Simulation summary

Task: estimate the HSE result for a Mn_{Ti} center in tetragonal perovskite BTO (remark: the perfect host is probably unstable at 0 K; this method missed its lab check on levels).
Answer: zero-phonon transition energy for electron capture by the q = 0 defect 1.85 eV, Franck–Condon shift for electron capture at charge 0 1.77 eV, ⟨ħω⟩ (e⁻ capture, initial q = 0) 69 meV, HR factor S, lower limit (e⁻ capture, charge state 0) 25.6 and configuration-coordinate crossing-point barrier for electron capture by the 0 charge state 0.00 eV

Q: What does HSE give for a Cr_{Mg} center in cubic magnesium zinc selenide MgZn7Se8 (F-43m, cubic) (ordered alloy) (remark: this method missed its lab check on levels)?
A: The zero-phonon transition energy for electron capture by the q = +1 defect is 1.92 eV, the Franck–Condon shift for electron capture at charge +1 is 0.33 eV, the ⟨ħω⟩ (e⁻ capture, initial q = +1) is 25 meV, the HR factor S, lower limit (e⁻ capture, charge state +1) is 13.5, the configuration-coordinate crossing-point barrier for electron capture by the +1 charge state is 1.89 eV and the E_em (radiative e⁻ capture, initial charge +1) is 1.59 eV.

Q: What does HSE give for Cr on Si's site in Si2ON2 (Cmc21) (remark: this method missed its lab check on levels)?
A: The zero-phonon transition energy for electron capture by the q = 0 defect is 3.30 eV, the Franck–Condon shift for electron capture at charge 0 is 1.21 eV, the ⟨ħω⟩ (e⁻ capture, initial q = 0) is 106 meV, the HR factor S, lower limit (e⁻ capture, charge state 0) is 11.4, the configuration-coordinate crossing-point barrier for electron capture by the 0 charge state is 0.91 eV and the E_em (radiative e⁻ capture, initial charge 0) is 2.10 eV.

Task: estimate the r2SCAN with HSE06 band edges result for a Ru_{Zn} center in B4 zinc(II) oxide.
Answer: zero-phonon transition energy for hole capture by the q = +1 defect 1.84 eV, relaxation energy for hole capture in charge state +1 0.88 eV, mean phonon energy of the q → q + 1 hole-capture transition with q = +1 59 meV, Huang–Rhys factor S (lower bound, hole capture, q = +1) 14.8, classical activation barrier to radiationless hole capture at a centre of charge +1 0.26 eV and FWHM at 300 K of the luminescence from hole capture by a centre of charge +1 0.59 eV

Q: What does r2SCAN with HSE06 band edges give for an Y_{C} center in orthorhombic Si2CN4 (silicon carbodiimide nitride) (Aea2, orthorhombic) (remark: this method missed its lab check on levels)?
A: The zero-phonon transition energy for electron capture by the q = 0 defect is 3.03 eV, the Franck–Condon shift for electron capture at charge 0 is 1.34 eV and the PL band width W(300 K) for electron capture by the 0 state is 0.73 eV.

Task: estimate the r2SCAN+rVV10 with HSE06 band edges result for a N_{i} center in cristobalite-like germanium diselenide (I-42d, tetragonal) (remark: a lower state may be missing).
Answer: zero-phonon transition energy for hole capture by the q = -1 defect 1.35 eV, relaxation energy for hole capture in charge state -1 0.80 eV, mean phonon energy of the q → q + 1 hole-capture transition with q = -1 21 meV, Huang–Rhys factor S (lower bound, hole capture, q = -1) 37.8, classical activation barrier to radiationless hole capture at a centre of charge -1 0.09 eV and FWHM at 300 K of the luminescence from hole capture by a centre of charge -1 0.49 eV

Q: What does HSE give for an Ag_{i} center in ferroelectric LN (R3c, rhombohedral) (remark: a lower state may be missing; a less sure level; a charge may not be stable; the guest may have taken a host atom's site; this method missed its lab check on levels)?
A: The zero-phonon transition energy for electron capture by the q = +2 defect is 3.41 eV, the Franck–Condon shift for electron capture at charge +2 is 1.36 eV, the ⟨ħω⟩ (e⁻ capture, initial q = +2) is 59 meV, the HR factor S, lower limit (e⁻ capture, charge state +2) is 23.2, the configuration-coordinate crossing-point barrier for electron capture by the +2 charge state is 0.77 eV and the E_em (radiative e⁻ capture, initial charge +2) is 2.05 eV.

Q: What does DD-RSH-CAM give for a Re_{Al} center in monoclinic indium aluminum nitride InAl7N8 (Cm, monoclinic) (atomically ordered alloy, substitution at the 4b Wyckoff site, 4 neighbouring N atoms, average site–N distance 1.90 Å)?
A: The zero-phonon transition energy for hole capture by the q = +1 defect is 2.73 eV, the relaxation energy for hole capture in charge state +1 is 0.70 eV, the mean phonon energy of the q → q + 1 hole-capture transition with q = +1 is 78 meV, the Huang–Rhys factor S (lower bound, hole capture, q = +1) is 9.0, the classical activation barrier to radiationless hole capture at a centre of charge +1 is 1.46 eV and the luminescence peak if a centre of charge +1 captures a hole radiatively is 2.03 eV.

Q: What does HSE give for a Ru_{La} center in rhombohedral LAO (R-3c, rhombohedral)?
A: The zero-phonon transition energy for electron capture by the q = 0 defect is 2.80 eV, the Franck–Condon shift for electron capture at charge 0 is 1.07 eV, the ⟨ħω⟩ (e⁻ capture, initial q = 0) is 65 meV, the HR factor S, lower limit (e⁻ capture, charge state 0) is 16.5, the configuration-coordinate crossing-point barrier for electron capture by the 0 charge state is 0.70 eV and the E_em (radiative e⁻ capture, initial charge 0) is 1.73 eV.

Task: estimate the HSE result for a Ce_{Be} center in wurtzite beryllia (remark: not checked against measurements).
Answer: zero-phonon transition energy for electron capture by the q = +2 defect 6.75 eV, Franck–Condon shift for electron capture at charge +2 1.06 eV, ⟨ħω⟩ (e⁻ capture, initial q = +2) 106 meV, HR factor S, lower limit (e⁻ capture, charge state +2) 10.0, configuration-coordinate crossing-point barrier for electron capture by the +2 charge state 7.63 eV and E_em (radiative e⁻ capture, initial charge +2) 5.69 eV

Q: What does HSE give for a W_{Mg} center in cubic magnesium zinc selenide MgZn3Se4 (P-43m, cubic) (ordered alloy)?
A: The zero-phonon transition energy for hole capture by the q = +1 defect is 1.40 eV, the relaxation energy for hole capture in charge state +1 is 0.47 eV, the mean phonon energy of the q → q + 1 hole-capture transition with q = +1 is 22 meV, the Huang–Rhys factor S (lower bound, hole capture, q = +1) is 21.5, the classical activation barrier to radiationless hole capture at a centre of charge +1 is 0.47 eV and the luminescence peak if a centre of charge +1 captures a hole radiatively is 0.94 eV.

Q: What does HSE give for a Si_{S} center in cubic Zn4SeS3 (P-43m, cubic) (ordered alloy)?
A: The zero-phonon transition energy for hole capture by the q = -1 defect is 1.75 eV, the relaxation energy for hole capture in charge state -1 is 0.46 eV, the mean phonon energy of the q → q + 1 hole-capture transition with q = -1 is 23 meV, the Huang–Rhys factor S (lower bound, hole capture, q = -1) is 20.1, the classical activation barrier to radiationless hole capture at a centre of charge -1 is 0.91 eV and the luminescence peak if a centre of charge -1 captures a hole radiatively is 1.29 eV.